Simulation summary

When P on Si's site near the interface of HfO2/SiO2 on Si(001) (at a depth of 7.2 Å in Si, measured from interface 1 between its upper (001) face and SiO₂) is calculated with HISS (remark: one site in one model; shallow levels aren't counted), the stable charge state throughout the Si band gap is 1 e.

When a regular Si atom (as a self-trapping site) near the interface of SiO2 on Si(110) (within a-SiO₂, 4.4 Å beyond interface 1, first shell of 4 O) is calculated with DFT-r2SCAN (remark: one site in one model; shallow levels aren't counted), the stable charge state throughout the Si band gap is 0.00 e.